Compound; Space group; System; Theory; Lowest optical phonon at the zone centre (negative if imaginary) [cm⁻¹]
HfV3O8; Immm; -; MACE-MPA-0 (machine-learned potential); -114.2
trigonal Hg3SSeTe; P3m1; -; PBEsol; 15.42
orthorhombic InAlPSb; Pmm2; -1.2% axial strain in the [001] direction; PET-OMat-S (machine-learned potential); 65.27
In3GaAs2Bi2; P-4m2; -; PBE; 24.30